Calculated properties

At the r2SCAN+rVV10 level, the reaction SiH3* → SiH2* + H* (decomposition of an adsorbed fragment; the group's H moves to a surface Si atom that is three or more bonds from its site, and its Si atom bonds to a surface Si atom that is two bonds from its site) at the two atoms of one dimer (Si-SiH3 and Si-H) on otherwise clean Si(001)-2x1 strained in plane by +1.5% (2.44 nm² cell) (remark: a bare dimer is flat rather than buckled in some state; on this stretched face a flat dimer may be lower) shows a length of the newly formed H-Si bond in the product of 1.49 angstrom and a Si-Si bond length of the newly formed bond in the product of 2.42 angstrom.